Simulation summary

crystal  case  method  remark  Bader charge of the reacting H atom at the transition state [e]  Bader charge of the reacting Hf atom at the transition state [e]
amorphous Si$_3$N$_4$ surface with 4.3 NH$_2$ nm⁻² and 4.3 NH nm⁻²  reaction N-H* + Hf(NMe2)4 → N-Hf(NMe2)3* + HNMe2 (Hf(NMe2)4 = tetrakis(dimethylamido)hafnium) at a full inhibitor layer of butyltrihydroxysilane (bound by Si(nBu)(OH)3 + NH2* → SiC4H11O3* + NH3; 3.4 per nm²), less one molecule per cell,, 1.16 nm² cell  r²SCAN+rVV10  an unconfirmed saddle; one patch of a glass that a learned potential made; the reference layer relaxed to a lower form; the slab has a lower form  0.44  2.47
non-crystalline SiO$_2$ with 4.1 surface OH groups per square nanometer  reaction O-H* + Hf(OtBu)4 → O-Hf(OtBu)3* + tBuOH (Hf(OtBu)4 = tetrakis(tert-butoxo)hafnium) at a full inhibitor layer of acetic acid (bound by AcOH + OH* → C2H3O2* + H2O; 3.4 per nm²), less one molecule per cell,, 1.45 nm² cell  r²SCAN+rVV10  an unconfirmed saddle; one patch of a glass that a learned potential made; the slab has a lower form  0.64  2.71